First-principles data

Crystal  Space group  Case  Functional  Result
Ga3S4  P-1  -  r2SCAN+rVV10  E_f -0.77 eV/atom
CaZnSn2 intermetallic  Cmcm, #63  -  r2SCAN  volume 25.7 A^3/atom
PdCu2Bi  P1  -  r2SCAN+rVV10  volume 16.9 A^3/atom
NiSb3O6  P-3  -  r2SCAN+U+rVV10  net magnetization 0.00 Bohr magnetons per atom
gallium ruthenium oxide Ga2RuO5  C2/m, #12  -  r2SCAN  net magnetization 0.00 Bohr magnetons per atom
Ba2Sr2BiSbTe  I212121, #24  light: sun, lifetime: 1, gap: HSE06, bands: semilocal  HSE06, with r2SCAN's spin-orbit correction  calculated absorber band gap in the cell 1.26 eV
aluminum vanadium oxide AlV2O4  Imma, #74  -  r2SCAN+U  calculated density 4.63 g/cm^3; energy relative to the most stable decomposition products 176 meV per atom
hafnium titanium oxide Hf2TiO6  P-1, #2  without spin polarization  r2SCAN  volume 10.8 A^3/atom